DFT results

With DD-RSH-CAM, we obtain for N_i in cubic ordered In0.25Al0.75P (space group #215) (ordered alloy) (remark: a lower state may be missing; this method missed its lab check on levels) an emission FWHM at room temperature for hole capture in charge state -1 of 0.46 eV.